Computed values

SrCaAu2Ge2 (P-6m2)
functional: r²SCAN
density: 8.18 g/cm3
energy relative to competing phases: -14 meV per atom
cohesive energy: 3.85 eV per atom
N(EF): 0.30 per eV per atom

RbKO2 (Pmmn)
functional: r²SCAN
ΔHf: -1.15 eV per atom

ReIr (P4/mmm)
functional: r²SCAN
magnetic moment: 0.00 μB per atom

Ba2HgSe2 (P4/nmm)
functional: HSEsol
magnetic moment: 0.00 μB per atom